Computed values

tetragonal Ru₂SrSiP (I4mm) by HSE06 (remark: doubtful: it includes the strain energy of another functional's geometry) => formation energy per atom -0.9 eV atom⁻¹